Calculated properties

[r²SCAN+SOC + a Boltzmann size-effect model] CaPd2P2 (space group I4/mmm), averaged over orientations, single crystal with fully diffuse surfaces (remark: not checked against measurements; its bulk resistivity comes from a calculation that missed its lab check): thin-film resistivity at 295 K (5 nm thick) = 40.2 μΩ cm, thin-film resistivity at 295 K (10 nm thick) = 32.6 μΩ cm, thin-film resistivity at 295 K (20 nm thick) = 28.6 μΩ cm, thin-film resistivity at 295 K (50 nm thick) = 26.3 μΩ cm
[r²SCAN + T-matrix and Boltzmann transport] sapphire (Al2O3), interstitial silicon (Si_{i}), +4 charge state, 1 × 10²⁰ defects per cm³, excluding phonon scattering by free carriers (remark: this method missed its lab check on dopants that give free carriers; the defect's scattering is probably a little low): mean phonon-defect scattering rate (2 THz) = 2.8 ns⁻¹, mean phonon-defect scattering rate (3 THz) = 14 ns⁻¹, mean phonon-defect scattering rate (4 THz) = 47 ns⁻¹, mean phonon-defect scattering rate (6 THz) = 340 ns⁻¹, mean phonon-defect scattering rate (8 THz) = 260 ns⁻¹, mean phonon-defect scattering rate (12 THz) = 280 ns⁻¹
[RPBE//rev-vdW-DF2] CHCCHCCH(a) → CHCCH(a) + CHC(a) on the molybdenum (321) surface (remark: not checked against measurements): reaction energy (each species adsorbed separately) = -0.51 eV
[HSE06 (relaxed in HSE06) + transition-state theory with r²SCAN prefactors] amorphous Ga2O3 containing an H_i defect, independent structural model 2 with 180 atoms (remark: a learned potential made the glass; the activation energy is too high, to judge by measurements): log10 of the defect's diffusivity in cm²/s (charge +1, at 100 °C) = -17.8, log10 of the defect's diffusivity in cm²/s (charge +1, at 200 °C) = -14.3, log10 of the defect's diffusivity in cm²/s (charge +1, at 300 °C) = -12.0, log10 of the defect's diffusivity in cm²/s (charge +1, at 400 °C) = -10.4